Computed values

YGaN2 (space group P3m1), -1.5% biaxial strain in the (11-20) plane / PET-OMat-S (machine-learned potential) / volume 15.0 Å³ per atom